Simulation summary

- Cs3FeO(AsO4) (Ima2): r2SCAN+U energy of formation -1.68 eV per atom